{"compound": "Sc at the Σ11 (113)[1-10] symmetric tilt grain boundary in fcc Ir", "system": "substituting for Ir 2.3 Å from the boundary plane, one solute atom per 0.86 nm²", "method": "r2SCAN meta-GGA", "remark": "this method missed its lab check", "impurity segregation energy with respect to the substitutional position in bulk Ir (negative = attractive) [eV]": 0.00}